DFT results

Task: estimate the GAM result for ZnGa₄As₄S (R3m).
Answer: volume per atom 24 Å^3/atom

Task: estimate the r2SCAN meta-GGA result for CsK₂Br₃ (cesium potassium bromide) (P3̄m1).
Answer: a-axis lattice constant 4.812 Å, lattice constant c 11.96 Å, mass density 3.120 g/cm3, mean NN distance 3.379 Å and minimum K–neighbor distance d_min 3.334 Å